DFT results

Compound; Space group; Case; Functional; E_surf [J m-2]
Cu2Cd3Ge2S8; P-4; (102) surface; r²SCAN; 0.43